{"formula": "GaN", "case": "Li_Ga-Zn_Ga associate, total spin moment of 2 μB in the -1 charge state and 1 μB in the -2 charge state", "xc": "r²SCAN", "remark": "the pair isn't bound at some charges; such barriers missed their lab check, and real ones can be far lower", "non-radiative hole-capture barrier by Marcus theory, starting from charge state -2 [eV]": 0.19}